Simulation summary

According to DFT-r2SCAN, a Zn atom (bonded to 4 O; 2.99 Å from the defect) at interstitial H (charge +1; as a hydroxyl; nearest metals Zn at 2.4 Å, Zn at 2.5 Å, Zn at 2.5 Å, In at 2.7 Å and Ga at 2.9 Å) in InGaZnO4 with an amorphous structure (remark: not checked against measurements; a learned potential made the glass; without the cell's charged background, about 0.2 eV higher per unit of positive charge; with the core hole its sign may differ) has an initial-state Zn 1s core-level binding energy shift relative to the Zn average in the defect-free film of -0.23 eV and an initial-state chemical shift of the Zn 1s XPS binding energy from the same atom's defect-free value of 0.20 eV.